Calculated properties

crystal & system & method & remark & result \\
\hline
amorphous SiO2 with 4.1 OH per nm² & C atom (in a molecule with no bond to the surface; bonded to 3 H and Si; one of 2 alike) of intact adsorbed SiMe2(NMe2)2, coverage 0.69 per nm² & HSE06 ΔSCF on r2SCAN+rVV10 geometries & not checked against measurements; one small patch, and a learned potential made the glass; the surface is metastable, as it has a lower form & carbon 1s core-level shift (CLS) vs. the C atom with 3 H and one Si as nearest neighbours in the free SiMe2(NMe2)2 molecule 0.73 eV \\
Ru(0001), with a quarter layer of O in hcp hollows (2×2) & C atom (bonded to 3 H and Al; one of 2 alike) of intact adsorbed AlHMe2, coverage 0.99 per nm² & r2SCAN ΔSCF on r2SCAN+rVV10 geometries & not checked against measurements; partly dissociated, with a bond stretched by over 18%; at best metastable, as a reacted form is lower & core-level C 1s binding-energy shift (relative to C bonded to 3 H and Al in gaseous AlHMe2, after adding the adsorbate-free surface's work function) -1.85 eV; initial-state part of the C 1s shift (relative to C bonded to 3 H and Al in gaseous AlHMe2, after adding the adsorbate-free surface's work function) 0.15 eV; final-state (screening) part of the C 1s shift (relative to C bonded to 3 H and Al in gaseous AlHMe2, after adding the adsorbate-free surface's work function) -2.00 eV \\